Simulation summary

CoAg$_{3}$Ti$_{2}$Al$_{2}$ [C222, #21]
functional: DFT-PBEsol
remark: doubtful: the cell and its end members may not have kept one structure
alloy formation enthalpy from the C222 parent compounds CoAg$_{3}$Al$_{4}$ and CoAg$_{3}$Ti$_{4}$: -68.44 meV/atom